Simulation summary

- MoSi2-type Ti2Pd (space group I4/mmm), (101) surface, 11.8 Å film: AM05 near-Fermi-level density of states (DOS, window half-width ≈ 0.2 eV) 1.020 states/eV per atom